{"formula": "ZnAl3O5", "sg": "C2/m", "xc": "DFT (r2SCAN)", "formation energy from the elements [eV per atom]": -2.75}